Computed values

Task: estimate the r2SCAN+rVV10 result for monoclinic Cs₃HoSc₂Te₆ in C2/m.
Answer: electron effective mass m* 0.56 m0

Q: What does r2SCAN give for orthorhombic Ag(OH)F in P2₁2₁2₁?
A: The electron effective mass m* is 0.78 m0.